According to DD-PBE0 on HSE06 geometries, the point defect Mn(Al) in 2H-AlN (charge +1, spin 3/2, about Cs symmetry, nucleus: Al with 4 N at 1.87 to 1.89 Å, 3.16 Å from the atom with the most spin, mean of 2 alike) (remark: the isotropic part lacks core polarization) has a ²⁷Al isotropic hyperfine coupling constant of 6.34 MHz and an axial part b of the aluminum-27 hyperfine interaction (A∥ = A_iso + 2b) of 0.83 MHz.